At the r²SCAN level, neutral O in an interstitial position in Ti<sub>2</sub>MoSi<sub>6</sub> [#21] (cell size N<sub>atoms</sub> = 36) shows a D(E) averaged from about 0.4 eV below to about 0.4 eV above E<sub>F</sub> of 0.294 states/eV per atom.
According to PBE, a neutral C interstitial in Hf2CN [C2/m] (32-atom cell) has a D(E) averaged from about 0.4 eV below to about 0.4 eV above E<sub>F</sub> of 0.204 states/eV per atom.
At the PBE level, a neutral Ni vacancy in CaNi2Si2 [I4/mmm] (25-atom cell) shows a D(E) averaged from about 0.4 eV below to about 0.4 eV above E<sub>F</sub> of 0.587 states/eV per atom.
According to PBEsol, a neutral Cu interstitial in Cu [#225] (cell size N<sub>atoms</sub> = 27) has a D(E) averaged from about 0.4 eV below to about 0.4 eV above E<sub>F</sub> of 0.262 states/eV per atom.
According to PBEsol, RuCoPdNiSi<sub>8</sub> [#8] has a D(E) averaged from about 0.4 eV below to about 0.4 eV above E<sub>F</sub> of 0.276 states/eV per atom.
At the PBEsol level, neutral antisite Sn on the Nb sublattice in cubic Nb<sub>3</sub>Sn (cell size N<sub>atoms</sub> = 32) (remark: doubtful: the average over energy may be far from the value at the Fermi level itself, and can even change the other way) shows a D(E) averaged from about 0.4 eV below to about 0.4 eV above E<sub>F</sub> of 0.837 states/eV per atom.
At the r²SCAN level, neutral O in an interstitial position in ordered Hf<sub>0.6</sub>Zr<sub>0.4</sub>N [#166] (cell size N<sub>atoms</sub> = 40) shows a D(E) averaged from about 0.4 eV below to about 0.4 eV above E<sub>F</sub> of 0.275 states/eV per atom.
At the LDA level, TaMoS2Se2 [P3m1] (under -1.5% of biaxial strain in the (0001) plane) shows a D(E) averaged from about 0.4 eV below to about 0.4 eV above E<sub>F</sub> of 0.364 states/eV per atom.
At the LDA level, Nb2CN [Pmm2] shows a D(E) averaged from about 0.4 eV below to about 0.4 eV above E<sub>F</sub> of 0.528 states/eV per atom.
At the PBEsol level, the neutral O vacancy in Hf<sub>6</sub>O [#163] (cell size N<sub>atoms</sub> = 42) shows a D(E) averaged from about 0.4 eV below to about 0.4 eV above E<sub>F</sub> of 0.657 states/eV per atom.
According to PBE, neutral antisite Ti on the Mo sublattice in TiMoN [#156] (cell size N<sub>atoms</sub> = 27) has a D(E) averaged from about 0.4 eV below to about 0.4 eV above E<sub>F</sub> of 0.469 states/eV per atom.
At the PBE+D3(BJ) level, P at the S position (site 3 of 5) in ordered TaMoS<sub>2.5</sub>Te<sub>1.5</sub> [#8] (substituted fraction x = 1/10) shows a D(E) averaged from about 0.4 eV below to about 0.4 eV above E<sub>F</sub> of 0.514 states/eV per atom.
According to WC, YCoGa<sub>5</sub> [#123] has a D(E) averaged from about 0.4 eV below to about 0.4 eV above E<sub>F</sub> of 0.341 states/eV per atom.
At the rSCAN level, ordered Ta<sub>0.5</sub>Nb<sub>0.5</sub> [#166] shows a D(E) averaged from about 0.4 eV below to about 0.4 eV above E<sub>F</sub> of 1.266 states/eV per atom.
According to PBE, K at the Rb position in RbBi<sub>2</sub> [#227] (substituted fraction x = 1/8) (remark: doubtful) has a D(E) averaged from about 0.4 eV below to about 0.4 eV above E<sub>F</sub> of 0.445 states/eV per atom.
According to PBEsol, Ga at the Ge position (6-fold site) in CoNi<sub>3</sub>Ge<sub>2</sub>Si<sub>2</sub> [#6] (12.5% Ga doping) has a D(E) averaged from about 0.4 eV below to about 0.4 eV above E<sub>F</sub> of 0.309 states/eV per atom.
According to PBE, Sb substituting for Sn (site 2 of 3) in SnGe [P3m1] (1 in 12) has a D(E) averaged from about 0.4 eV below to about 0.4 eV above E<sub>F</sub> of 0.175 states/eV per atom.
At the r²SCAN level, Zr at the Hf position (next to 6 N) in Hf<sub>3</sub>CN<sub>2</sub> [#164] (16.7% zirconium-substituted, +0.8% equibiaxial strain in (0001) ∥ cubic {111}) shows a D(E) averaged from about 0.4 eV below to about 0.4 eV above E<sub>F</sub> of 0.261 states/eV per atom.
According to LAK, RbCdHg3As3 [Pmm2] has a D(E) averaged from about 0.4 eV below to about 0.4 eV above E<sub>F</sub> of 0.317 states/eV per atom.
According to PBE, Ge at the In position (next to 3 P and 1 Sb) in ordered InP<sub>0.5</sub>Sb<sub>0.5</sub> [#160] (substituted fraction x = 1/14) has a D(E) averaged from about 0.4 eV below to about 0.4 eV above E<sub>F</sub> of 0.138 states/eV per atom.
According to PBE, Mg<sub>5</sub>Al<sub>3</sub> [#38] has a D(E) averaged from about 0.4 eV below to about 0.4 eV above E<sub>F</sub> of 0.416 states/eV per atom, a maximum zone-centre vibrational frequency of the computational cell of 289.7 1/cm and a ΔE<sub>mix</sub> vs. P63/mmc Mg and P63/mmc Al of 4.342 meV per atom.
At the PBEsol level, Zr3CN2 [Fmmm] shows a D(E) averaged from about 0.4 eV below to about 0.4 eV above E<sub>F</sub> of 0.259 states/eV per atom.
According to LDA, Sb at the Si position (12-fold site) in C49 TiSi<sub>2</sub> [#63] (25% Sb doping) has a D(E) averaged from about 0.4 eV below to about 0.4 eV above E<sub>F</sub> of 0.525 states/eV per atom.
According to r²SCAN, Sb at the Sn position (3-fold site) in Ge<sub>2</sub>Si<sub>3</sub>C<sub>3</sub>Sn<sub>2</sub> [#156] (substituted fraction x = 1/6) has a D(E) averaged from about 0.4 eV below to about 0.4 eV above E<sub>F</sub> of 0.139 states/eV per atom.
At the PBE level, Mn at the Co position in Fe<sub>4</sub>Co [#166] (14.3% Mn doping) shows a D(E) averaged from about 0.4 eV below to about 0.4 eV above E<sub>F</sub> of 0.778 states/eV per atom, a spin polarization near the Fermi level of 6.09 %, a total spin magnetic moment of the cell of 79.61 Bohr magnetons and a largest single-site spin moment (m<sub>max</sub>) of 2.579 Bohr magnetons.
According to PBEsol, Al<sub>2</sub>Ir [#123] has a D(E) averaged from about 0.4 eV below to about 0.4 eV above E<sub>F</sub> of 0.324 states/eV per atom.
According to PBEsol, TaNbC [#156] has a D(E) averaged from about 0.4 eV below to about 0.4 eV above E<sub>F</sub> of 0.376 states/eV per atom.
At the r²SCAN level, Pb at the Sn position in MnCoSn<sub>2</sub> [#225] (25% Pb doping) (remark: not the ground state) shows a D(E) averaged from about 0.4 eV below to about 0.4 eV above E<sub>F</sub> of 0.654 states/eV per atom, a spin polarization near the Fermi level of -34.82 %, a total spin magnetic moment of the cell of 10.5 Bohr magnetons and a largest single-site spin moment (m<sub>max</sub>) of 3.934 Bohr magnetons.
At the PBE+rVV10L level, a 2D sheet of ordered Ta<sub>0.5</sub>Nb<sub>0.5</sub>SeTe shows a D(E) averaged from about 0.4 eV below to about 0.4 eV above E<sub>F</sub> of 0.708 states/eV per atom.
According to PBEsol, ordered Si<sub>0.5</sub>Sn<sub>0.375</sub>Ge<sub>0.125</sub> [#221] has a D(E) averaged from about 0.4 eV below to about 0.4 eV above E<sub>F</sub> of 0.584 states/eV per atom and a maximum zone-centre vibrational frequency of the computational cell of 263.5 1/cm.
At the PBEsol level, the (10-10) surface of hcp Pd [P63/mmc] (9.4 Å film) shows a D(E) averaged from about 0.4 eV below to about 0.4 eV above E<sub>F</sub> of 1.476 states/eV per atom.
According to rSCAN, C at the N position in ordered Ti<sub>3</sub>Al<sub>0.25</sub>In<sub>0.75</sub>N [#229] (25% C doping) has a D(E) averaged from about 0.4 eV below to about 0.4 eV above E<sub>F</sub> of 0.915 states/eV per atom.